{"formula": "diamond cubic Si", "sg": "#227", "case": "substitutional Sn atom adjacent to Cu in an interstitial position, charge 0, spin 1/2, about C2v symmetry, nucleus: Si with 4 Si at 2.36 to 2.39 Å and 1 Cu at 2.44 Å, 2.44 Å from the atom with the most spin, mean of 2 alike", "xc": "DD-PBE0 on HSE06 geometries", "remark": "probably depends on the cell's size", "integrated spin magnetization in the atom's Voronoi volume [electrons]": 0.019}
{"formula": "o-HfO2", "sg": "#29", "case": "Ta incorporated on the Hf sublattice, charge 0, spin 1/2, about C1 symmetry, nucleus: Hf with 7 O at 2.04 to 2.23 Å, 3.5 Å from the atom with the most spin", "xc": "PBEsol on HSE06 geometries", "remark": "the electron may be partly the host's own", "integrated spin magnetization in the atom's Voronoi volume [electrons]": 0.006}
{"formula": "4H-SiC", "sg": "P63mc", "case": "P on Si's site next to Ti on Si's site, 4H polytype, charge 0, spin 1/2, on the quasi-cubic site of Si and the quasi-cubic site of Si, about C1 symmetry, nucleus: Si with 4 C at 1.85 to 1.91 Å, 3.17 Å from the atom with the most spin", "xc": "PBEsol on HSE06 geometries", "integrated spin magnetization in the atom's Voronoi volume [electrons]": 0.018}